Calculated properties

1. O vacancy with added H near the amorphous ZrO$_2$/amorphous Al$_2$O$_3$ interface, 0.1 Å from interface 1 on the amorphous Al$_2$O$_3$ side: HSE06 (remark: one site in one model; a metastable level; the passivant doesn't stay bonded at the defect; the defect moves or rebonds away from this site; a nearby site is lower; a lower state of another sort isn't counted; includes a wider rearrangement of the stack; this method missed its lab check) E$_t$ − E$_v$ (+2/+1), a-ZrO$_2$ 2.66 eV